formula	space group	system	method	remark	result
NbPt2 intermetallic	I4/mmm	-	PBEsol+DMFT	-	largest local d moment surviving at long times in the paramagnet 0.091 μB; maximum equal-time d-shell moment 1.685 μB; mass enhancement m*/m 1.074
MgCdZn6S8	P-42m	neutral Zn-on-S antisite (next to 1 Mg and 3 Zn), 32-atom cell, from the pure elements	DFT (LDA)	doubtful: it includes the strain energy of another functional's geometry	defect formation energy 4.91 eV
SrWO4 (strontium tungsten oxide)	C2/c	Al-for-W substitution, on 1 of 4 sublattice sites	mBEEF	-	calculated largest energy gap near the Fermi level 2.995 eV; calculated energy gap between occupied and unoccupied states 0.487 eV
Ta5W	Cmmm	(010) surface, 13.8 Å film	DFT-HSE06	-	density of states within about 0.2 eV of the Fermi energy 1.010 states/eV per atom
H4CuBO4Cl	P4/n	-	PBEsol+DMFT	-	largest local d moment surviving at long times in the paramagnet 0.889 μB; maximum equal-time d-shell moment 0.949 μB
Mn2FeCo intermetallic	I4/mmm	-	MACE-MPA-0 (machine-learned potential)	-	bulk modulus K 103 GPa
MgZrPtPd	F-43m	-	rMS-RPBEl	-	density of states within about 0.2 eV of the Fermi energy 0.586 states/eV per atom; Fermi velocity averaged over the Fermi surface 5.748 10⁵ m/s
Nb6VPt intermetallic	I4/mmm	neutral vanadium monovacancy, cell size N_atoms = 32	DFT-r2SCAN	-	density of states within about 0.4 eV of the Fermi energy 0.928 states/eV per atom
Fe4Rh5Zn intermetallic	P4/mmm	-	PET-OMat-S (machine-learned potential)	without LO-TO splitting	highest Γ-point phonon frequency 247 cm-1
RhPt2CuNi4 intermetallic	I4/mmm	-	DFT-HSE06	doubtful: it includes the strain energy of another functional's geometry	enthalpy of formation -0.21 eV/atom
Sn6Ge5Si	P3m1	neutral Ge monovacancy (site 2 of 5), cell size N_atoms = 36	DFT-r2SCAN	-	mean outward relaxation of the nearest neighbours around the defect -0.506 Å; largest host-atom relaxation distance 2.097 Å
SrMnPdAs2 (strontium manganese palladium arsenide)	I-4m2	(100)-oriented surface, 6.2 Å thick film	DFT-r2SCAN	doubtful	E_vac − EF 3.92 eV
InGa2Al2P5 (indium gallium aluminum phosphide)	Cm	-	MS0	doubtful: it includes the strain energy of another functional's geometry	enthalpy of formation -0.54 eV/atom
PtS2 (platinum sulfide)	Fd-3m	-	DFT-PBEsol	-	calculated min. direct gap 1.325 eV
YSc2Ga3N6 (yttrium scandium gallium nitride)	C2/m	neutral N monovacancy (site 1 of 2), cell size N_atoms = 36	DFT-HSE06	-	calculated largest energy gap near the Fermi level 1.321 eV; calculated energy gap between occupied and unoccupied states 0.000 eV
La2Pd6P (lanthanum palladium phosphide)	R-3m	(0001)-oriented surface, 17.0 Å thick film	HISS	-	density of states within about 0.2 eV of the Fermi energy 0.204 states/eV per atom